DFT results

With r2SCAN+U, we obtain for O4 Ta1 Ti1 [C2/m, #12] a D_calc of 7.05 g/cm³ and an energy above the convex hull of competing phases of 38 meV/atom.
With r2SCANh, we obtain for K3 Lu7 Na2 O13 [Pmn2_1, #31] a net spin moment of 0.00 Bohr magnetons per atom.
Calculations on Li2 O3 Te1 [P-1, #2] with DFT (r2SCAN) yield a net spin moment of 0.00 Bohr magnetons per atom.
With DFT (r2SCAN), we obtain for Ag1 Ti1 [P4/nmm, #129] a net spin moment of 0.10 Bohr magnetons per atom.
Calculations on Y2Ir3Ge5 [Ibam] with DFT (r2SCAN) yield a D_calc of 10.35 g/cm³, an energy above the convex hull of competing phases of -2 meV/atom, a cohesive energy of 5.68 eV per atom and a density of states at the Fermi energy of 0.34 per eV per atom.
With DFT (PBE), we obtain for Ba2 Gd3 H13 [P1, #1] a D_calc of 5.64 g/cm³, an energy above the convex hull of competing phases of 32 meV/atom and a cohesive energy of 2.99 eV per atom.
Calculations on ScTi4S5 [P-6m2] with DFT (r2SCAN) yield a ΔEf of -1.70 eV per atom.
Calculations on LiNbO3-type MgTiO3 with DFT (r2SCAN) yield a D_calc of 3.92 g/cm³, an energy above the convex hull of competing phases of 21 meV/atom and a cohesive energy of 6.20 eV per atom. In the lab, MgTiO3 (R-3) shows a density of 3.91 g/cm³ (298 K).
Calculations on Li1 O4 Sr1 V1 [P2_1/c, #14] with DFT (r2SCAN) yield a ΔEf of -2.89 eV per atom.
Calculations on Cl9 Cs3 V2 [P-3m1, #164] with r2SCAN+rVV10 yield a ΔEf of -2.04 eV per atom.
Calculations on Ca2Fe2O5 [Pmc21] with r2SCAN+U+rVV10 yield a ΔEf of -2.44 eV per atom. In the lab, Ca2Fe2O5 (Pnma) shows a formation enthalpy of -511.3 kcal/mol, or -2.4636 eV/atom (298 K).
With r2SCAN+U, we obtain for F6 Fe1 Mg1 [C2/m, #12] (remark: the magnetic order is undecided) a largest local moment of 3.29 μB and a saturation magnetization of 0.48 T.
Calculations on Al1 Eu2 O6 Si1 [Fm-3m, #225] with DFT (r2SCAN) yield a V/N of 10.1 Å3/atom.
With r2SCAN+rVV10, we obtain for I4 K2 Zn1 [P2_1/m, #11] a ΔEf of -1.26 eV per atom.
Calculations on Cr9 Pd1 Rb2 S16 [P1, #1] with DFT (r2SCAN) yield a net spin moment of 0.50 Bohr magnetons per atom.
Calculations on Be1 F4 Li2 [Fd-3m, #227] with r2SCAN0 yield a ΔEf of -3.41 eV per atom. When Be1 F4 Li2 (R-3) is measured, the formation enthalpy is -2255.2 kJ/mol.